Computed values

Calculations on a Sm-on-K substitution (Sm(K)) in cubic cesium potassium antimonide with r²SCAN+rVV10 with HSE06 band edges (remark: further charges may be stable) yield a photoluminescence linewidth at room temperature for recombination of a valence-band hole with the defect in charge state +1 of 0.30 eV.
Calculations on a C vacancy defect (Vac(C)) in T2-MgAl₂C₂ (in the growth regime where the defect forms most readily) with r²SCAN with HSE06 band edges yield a defect formation energy E^f for a mid-gap Fermi level of 2.18 eV.